First-principles data

PBE run on Mn2Rh2N [I4/mmm, tetragonal] finished: formation energy = -0.14 eV per atom